compound, space group, case, method, remark, result
PdZn8, "I4/mmm, #139", -, DFT (PBEsol), -, density of states N(E) averaged over approximately EF ± 0.2 eV 0.248 states/eV per atom
RuCuAl4, "P4/mmm, #123", "+2.25% biaxial strain in the (001) plane, other dimensions held", MS2, -, density of states N(E) averaged over approximately EF ± 0.2 eV 0.455 states/eV per atom
Ca2Au4GaGe3, "P-4m2, #115", on the lattice of Ba2Au4GaGe3, PBEsol+SOC, -, density of states N(E) averaged over approximately EF ± 0.2 eV 0.448 states/eV per atom
LaPtAl2, Cmcm, -, DFT (PBEsol), -, density of states N(E) averaged over approximately EF ± 0.2 eV 0.838 states/eV per atom
Hf3Nb2Pt, Cmmm, on the lattice of Ta3Nb2Pt, SG4, -, density of states N(E) averaged over approximately EF ± 0.2 eV 1.097 states/eV per atom
Nb, "Fd-3m, #227", -, TM, -, density of states N(E) averaged over approximately EF ± 0.2 eV 1.015 states/eV per atom
RbAmO2F2, R-3m, -, DFT (PBEsol), doubtful, density of states N(E) averaged over approximately EF ± 0.2 eV 0.938 states/eV per atom; spin polarization near EF 100 %
Cu4Zn5, "I4/mmm, #139", +2% biaxial strain in the (001) plane, vdW-DF-C09, -, density of states N(E) averaged over approximately EF ± 0.2 eV 0.232 states/eV per atom
TiRu5Al4, "P4/mmm, #123", -, HSEsol, -, density of states N(E) averaged over approximately EF ± 0.2 eV 0.443 states/eV per atom
Ti2Al5, "R-3m, #166", -, TASK, -, density of states N(E) averaged over approximately EF ± 0.2 eV 0.515 states/eV per atom
YPb3, Pm-3m, -, DFT (PBEsol), doubtful, density of states N(E) averaged over approximately EF ± 0.2 eV 0.541 states/eV per atom; mean magnitude of the group velocity on the Fermi surface 6.070 10⁵ m/s
Ca2Mg3Cu2, "C2/m, #12", -, DFT (PBEsol), -, density of states N(E) averaged over approximately EF ± 0.2 eV 0.490 states/eV per atom
Ga3PBi2, "P4/mmm, #123", on the lattice of In3PBi2, HISS, -, density of states N(E) averaged over approximately EF ± 0.2 eV 0.445 states/eV per atom
Ag2Al3, I4/mmm, on the lattice of Cu2Al3, DFT (LDA), -, density of states N(E) averaged over approximately EF ± 0.2 eV 0.360 states/eV per atom
Hf3IrAu2Al3, "P-62m, #189", at 8 GPa, SCAN, -, density of states N(E) averaged over approximately EF ± 0.2 eV 0.422 states/eV per atom
BaPd2Sb2, "I4/mmm, #139", "+3.6% uniaxial strain along [100], other dimensions held", SCAN, -, density of states N(E) averaged over approximately EF ± 0.2 eV 0.420 states/eV per atom
TaFeNi2, "P4/mmm, #123", -, DFT (PBEsol), -, density of states N(E) averaged over approximately EF ± 0.2 eV 0.900 states/eV per atom; mean magnitude of the group velocity on the Fermi surface 1.848 10⁵ m/s; spin polarization near EF -72.69 %; max. atomic spin moment ms 0.847 μB
NbW2S3Te3, "Cm, #8", +1.2% biaxial strain in the (100) plane, DFT (r2SCAN), -, density of states N(E) averaged over approximately EF ± 0.2 eV 0.355 states/eV per atom
Sc5NiAg4, P4/mmm, -, DFT (PBEsol), -, density of states N(E) averaged over approximately EF ± 0.2 eV 0.849 states/eV per atom; G_Hill 32.57 GPa; Young's modulus (Voigt–Reuss–Hill average) 87.84 GPa; stiffness matrix element C11 132.9 GPa; stiffness matrix element C12 69.32 GPa; stiffness matrix element C13 87.71 GPa
UPd5Al2, "I4/mmm, #139", -, hybrid DFT (HSE06), -, density of states N(E) averaged over approximately EF ± 0.2 eV 0.206 states/eV per atom; spin polarization near EF 0.22 %; max. atomic spin moment ms 1.921 μB
RuRh2Al3, "P4/mmm, #123", -, DFT (r2SCAN), doubtful, density of states N(E) averaged over approximately EF ± 0.2 eV 0.266 states/eV per atom
Ba2PdNiSb2, "P-6m2, #187", -1.2% biaxial strain in the (0001) plane, v2-sregTM, -, density of states N(E) averaged over approximately EF ± 0.2 eV 0.738 states/eV per atom; spin polarization near EF -20.06 %; max. atomic spin moment ms 0.192 μB
La4Au3Ag, "Pmm2, #25", -, DFT (r2SCAN), -, density of states N(E) averaged over approximately EF ± 0.2 eV 0.716 states/eV per atom; G_Hill 13.72 GPa; Young's modulus (Voigt–Reuss–Hill average) 38.48 GPa; ν_VRH 0.402; longitudinal wave velocity of the polycrystalline aggregate 2.998 km s⁻¹; transverse acoustic velocity vT in polycrystalline form 1.214 km s⁻¹
Fe2InSi, P4/mmm, -, vdW-DF2, -, density of states N(E) averaged over approximately EF ± 0.2 eV 0.937 states/eV per atom; mean magnitude of the group velocity on the Fermi surface 2.555 10⁵ m/s; spin polarization near EF -51.30 %; max. atomic spin moment ms 0.796 μB